Simulation summary

compound  space group  case  lab value  functional  remark  result
orthorhombic Au2Bi2CeLaSb2  Pmm2  (1,1) superlattice  -  r2SCAN  -  electronic DOS in a window of about ±0.4 eV centered on the Fermi energy 0.477 states/eV per atom; spin polarisation near the Fermi level 30.85 %; largest local magnetic moment (spin contribution) 0.864 μ_B
trigonal NbTe4V  P-3m1  (2,2) superlattice  -  rev-vdW-DF2  -  electronic DOS in a window of about ±0.4 eV centered on the Fermi energy 0.759 states/eV per atom; spin polarisation near the Fermi level 15.11 %; largest local magnetic moment (spin contribution) 0.823 μ_B
orthorhombic As2Ca2Eu2O  Cmm2  (2,2) superlattice  -  PBEsol  -  electronic DOS in a window of about ±0.4 eV centered on the Fermi energy 1.444 states/eV per atom; spin polarisation near the Fermi level 97.93 %; largest local magnetic moment (spin contribution) 6.773 μ_B
tetragonal NbPt3  I4/mmm  -  -  HSE06  -  electronic DOS in a window of about ±0.4 eV centered on the Fermi energy 0.358 states/eV per atom
Ti2TaNbBi2  P21/m  2 + 2 superlattice  -  HSE06  doubtful: the average over energy may be far from the value at the Fermi level itself, and can even change the other way  electronic DOS in a window of about ±0.4 eV centered on the Fermi energy 0.430 states/eV per atom
tetragonal Al2CuRu2  P4/m  (1,1) superlattice  -  OFR2  -  electronic DOS in a window of about ±0.4 eV centered on the Fermi energy 0.635 states/eV per atom
tetragonal CLaNbSi2V  P4/mmm  (2,2) superlattice  -  WC  -  electronic DOS in a window of about ±0.4 eV centered on the Fermi energy 0.611 states/eV per atom
ScGaGeTe  P21/m  2 + 2 superlattice  -  PBEsol  -  electronic DOS in a window of about ±0.4 eV centered on the Fermi energy 0.402 states/eV per atom
C15 NbCo2  Fd-3m  -  -  SCAN  -  electronic DOS in a window of about ±0.4 eV centered on the Fermi energy 1.407 states/eV per atom
tetragonal AgMoNbRu4Ti  P4/mmm  (1,1) superlattice  -  LDA  -  electronic DOS in a window of about ±0.4 eV centered on the Fermi energy 0.611 states/eV per atom
ThSi2-type Si2Y  I4_1/amd  -  -  r2SCAN  -  electronic DOS in a window of about ±0.4 eV centered on the Fermi energy 0.412 states/eV per atom
hexagonal AuSiSr  P-6m2  -  -  HSE06  -  electronic DOS in a window of about ±0.4 eV centered on the Fermi energy 0.415 states/eV per atom
trigonal Cu4MgPd6Zn  P-3m1  (1,1) superlattice  -  MS-B86bl  -  electronic DOS in a window of about ±0.4 eV centered on the Fermi energy 0.285 states/eV per atom
SrCo2Ga  Pmmn  -  -  r2SCAN  doubtful: the average over energy may be far from the value at the Fermi level itself, and can even change the other way  electronic DOS in a window of about ±0.4 eV centered on the Fermi energy 0.448 states/eV per atom
trigonal AuPd  P-3m1  (3,3) superlattice  -  TPSS  -  electronic DOS in a window of about ±0.4 eV centered on the Fermi energy 0.785 states/eV per atom
rock-salt HgS  Fm-3m  -  -  WC  -  electronic DOS in a window of about ±0.4 eV centered on the Fermi energy 0.413 states/eV per atom
D03 Fe3Ga  -  -  ordered moment = 2.18 μB (for Fe, 298 K, site D)  LDA (VWN)  -  electronic DOS in a window of about ±0.4 eV centered on the Fermi energy 1.089 states/eV per atom; spin polarisation near the Fermi level -15.21 %; largest local magnetic moment (spin contribution) 2.350 μ_B
orthorhombic Ag2HgPd4Zn  Pmma  (2,2) superlattice  -  r2SCAN  -  electronic DOS in a window of about ±0.4 eV centered on the Fermi energy 0.247 states/eV per atom
orthorhombic FeMn2Pb3  Cmmm  -  -  HSE06  -  electronic DOS in a window of about ±0.4 eV centered on the Fermi energy 0.314 states/eV per atom; spin polarisation near the Fermi level 2.12 %; largest local magnetic moment (spin contribution) 3.924 μ_B
orthorhombic Co2NiZr2  Immm  -  -  r2SCAN  -  electronic DOS in a window of about ±0.4 eV centered on the Fermi energy 1.080 states/eV per atom
Mg2Ag3Hg  P-3m1  -  -  PBEsol  -  electronic DOS in a window of about ±0.4 eV centered on the Fermi energy 0.257 states/eV per atom
hexagonal PdPtTe2  P-6m2  (2,2) superlattice  -  rev-vdW-DF2  -  electronic DOS in a window of about ±0.4 eV centered on the Fermi energy 0.546 states/eV per atom
γ-MoC  P-6m2  -  -  PBEsol  -  electronic DOS in a window of about ±0.4 eV centered on the Fermi energy 0.232 states/eV per atom
CoIr2Si2  P-3m1  -  -  LDA (VWN)  -  electronic DOS in a window of about ±0.4 eV centered on the Fermi energy 0.329 states/eV per atom